{"formula": "zinc-blende GeSi", "case": "(110) face, 7.9 Å layer with hydrogen surface passivation", "xc": "LDA", "remark": "doubtful: it includes the strain energy of another functional's geometry", "surface energy relative to the bulk and H2 molecules [J/m²]": 0.197}
{"formula": "CdPbTe2", "sg": "R-3m", "xc": "r²SCAN+rVV10", "formation energy [eV per atom]": -0.44}
{"formula": "AlGaP2", "sg": "P3m1", "case": "(11-20) face, 7.7-Å-thick slab", "xc": "GGA-PBE", "ionization potential [eV]": 5.73}
{"formula": "GeSb2Te4", "case": "V(Sb)^× (site 2 of 2) in a sheet, 28-atom cell, chemical potentials of the pure elements", "xc": "GGA-PBEsol", "remark": "doubtful: it includes the strain energy of another functional's geometry", "formation energy [eV]": 1.68}
{"formula": "Hf3O8Zr", "sg": "I-42m", "case": "Hf(i)^×, 24-atom supercell", "xc": "GGA-PBEsol", "largest shift of a host atom [Å]": 2.422}
{"formula": "NbP2Ta", "sg": "Imm2", "case": "V(P)^× (next to 4 Nb and 2 Ta), 36-atom supercell", "xc": "SCAN", "remark": "doubtful", "net spin moment of the cell [μB]": 0.384, "largest spin moment on one atom [μB]": 0.039}
{"formula": "HfTiO4", "sg": "Pmma", "case": "(100) surface, 7.8 Å film", "xc": "GGA-PBE", "remark": "doubtful: it includes the strain energy of another functional's geometry", "surface energy [J/m²]": 0.76}
{"formula": "GaInSSe", "sg": "R3m", "case": "nanosheet, thickness of 3 layers", "xc": "LDA", "remark": "doubtful", "electron affinity [eV]": 5.61}
{"formula": "As4K4NiPd", "sg": "C2/m", "xc": "GGA-PBEsol", "bulk modulus [GPa]": 23}
{"formula": "hcp Zn", "case": "(0001) face, 10.2-Å-thick slab", "xc": "CHGNet 0.3.0 (machine-learned potential)", "surface energy [J/m²]": 0.25, "experimental value": "surface energy = 0.575 J/m² (hcp, single crystal, (0001) face, cleavage)"}
{"formula": "Ge4ScV", "sg": "F222", "xc": "GGA-PBE", "lattice constant a [Å]": 5.094, "lattice constant b [Å]": 8.719, "lattice constant c [Å]": 8.925, "density [g/cm³]": 6.475, "mean distance to the nearest neighbour [Å]": 2.669, "shortest distance between two atoms [Å]": 2.668}
{"formula": "GeSi3", "sg": "R3m", "case": "(11-20) face, 7.8 Å layer with hydrogen surface passivation", "xc": "PW91", "ionization potential [eV]": 4.74}